Computed values

| formula | case | method | remark | vibrational frequency in the harmonic approximation [1/cm] |
|---|---|---|---|---|
| clean Mo(110) surface | band of the bend of CH bonded to two C and two Mo (mixed with the skeletal bend at CH bonded to two C and two Mo; bend of CH bonded to two C and Mo; the 5th highest in wavenumber of 5 such; one mode per cell) at the reacting site after the step C5H5* → C5H4* + H* (earlier: Cp is adsorbed alone), 1.1 nm² surface cell | DFT (PBEsol) | such values missed their lab check in r2SCAN+rVV10; the product may have lower forms | 797 |
| bare Si(001) slab with the (2×1) reconstruction | gain peak (mostly the Ge-H stretch of GeH bonded to Ge and two Si) in the infrared difference spectrum (after less before, reacting groups only, field normal to the surface, 20 cm-1 line width) of the step SiHCl3(g) → SiCl3* + H* (at the two atoms of one dimer (bare Ge and bare Ge)), 2.4 nm² surface cell | r²SCAN+rVV10 | the product may have lower forms | 2078 |